Cr on Ti's site in anatase TiO2 in I41/amd (charge -1, spin 3/2, about D2d symmetry, nucleus: Ti with 6 O at 1.90 to 2.01 Å, 3.01 Å from the atom with the most spin, mean of 4 alike) was studied in hybrid DFT (HSE06) (remark: hardly checked against measurements for such a metal), where its ⁴⁷Ti Fermi contact term a_iso equals -1.07 MHz and its axial component of the ⁴⁷Ti hyperfine tensor, (A∥ − a_iso)/2 equals -0.18 MHz. Fluorine on the oxygen site neighboring titanium on the magnesium site in magnesia (charge +1, spin 1, about C4v symmetry, nucleus: Ti with 5 O at 2.13 to 2.16 Å and 1 F at 2.24 Å, part of the defect and with the most spin) was studied in r²SCAN on HSE06 geometries (remark: transition-metal guests' couplings missed their lab check; much of the isotropic part may be the PAW potential's error; the orbital term is left out, and may be large; in a test radical the isotropic part was over 25% off the all-electron value), where its ⁴⁷Ti Fermi contact term a_iso equals 25.1 MHz. Cobalt on the titanium site in tetragonal STO (charge -1, spin 2, about C1 symmetry, nucleus: Ti with 6 O at 1.87 to 2.06 Å, 3.88 Å from the atom with the most spin) was studied in hybrid DFT (HSE06) (remark: hardly checked against measurements for such a metal; the ground state is unsure; some of the distortion may be the host's own), where its ⁴⁷Ti Fermi contact term a_iso equals -1.55 MHz and its axial component of the ⁴⁷Ti hyperfine tensor, (A∥ − a_iso)/2 equals -0.25 MHz.